Calculated properties

CeRbS3Zn (Cmcm) by r2SCAN+rVV10 → theoretical energy gap 1.04 eV
KLiO2Zn (C2/m) by HSE06 → theoretical energy gap 3.96 eV